- hexagonal Sc₆AsTe₂ (P6̄2m, hexagonal), spin-restricted: r2SCAN shear modulus G 54.2 GPa, Young's modulus (Y) 133 GPa
- Sr3Ni2H9 (P-3m1): r2SCAN shear modulus G 42 GPa, Young's modulus (Y) 101 GPa
- orthorhombic MoGe₂ (Pnma, orthorhombic): r2SCAN shear modulus G 125 GPa, Young's modulus (Y) 301 GPa
- cubic Ag₃Ni₄ScO₁₂ (Im3̄, cubic): r2SCAN shear modulus G 85 GPa, Young's modulus (Y) 225 GPa
- tetragonal TiIn (P4/mmm, tetragonal): r2SCAN shear modulus G 57 GPa, Young's modulus (Y) 143 GPa
- Ti10OsSb5 (I422): r2SCAN shear modulus G 65 GPa, Young's modulus (Y) 168 GPa
- cubic Na₂WO₄: r2SCAN shear modulus G 34 GPa, Young's modulus (Y) 86 GPa
- LiAg4F5 (I4): r2SCAN+rVV10 shear modulus G 18 GPa, Young's modulus (Y) 49 GPa